At the r²SCAN ΔSCF level, a missing N atom next to a Sc dopant on an Al site in wurtzite AlN (space group P6_3mc, #186) (charge +3, atom: Sc with 4 N at 2.00 to 2.86 Å, part of the defect) (remark: such values missed their lab check, which had only other elements) shows a Sc 2p BE shift referenced to the scandium-on-aluminum defect with charge 0 of 2.30 eV, an initial-state component of the Sc 2p XPS chemical shift, referenced to scandium substituting for aluminum in the 0 charge state of 2.63 eV and a Sc 2p XPS shift due to final-state effects (referenced to scandium substituting for aluminum in the 0 charge state) of -0.33 eV. At the PBEsol ΔSCF on r²SCAN geometries level, interstitial H next to interstitial H in cubic Sc2O3 (space group Ia-3) (charge 0, atom: Sc with 6 O at 2.10 to 2.18 Å and 2 H at 2.22 to 2.28 Å, 2.2 Å from the defect) (remark: such values missed their lab check, which had only other elements) shows a Sc 2p BE shift referenced to the same crystallographic site in the pristine host of 0.14 eV and a Sc 2p XPS chemical shift vs. the mean of all scandium sites in the defect-free crystal of 0.21 eV. At the PBEsol ΔSCF on r²SCAN geometries level, an interstitial H atom next to a Sc dopant on a Hf site in HfO4Zr (space group Pc, #7) (polar orthorhombic phase, Hf and Zr in alternate (001) planes, charge 0, atom: Sc with 7 O at 2.10 to 2.27 Å and 1 H at 2.37 Å, part of the defect) (remark: such values missed their lab check, which had only other elements) shows a Sc 2p BE shift referenced to the scandium-on-hafnium defect with charge -1 of 0.18 eV.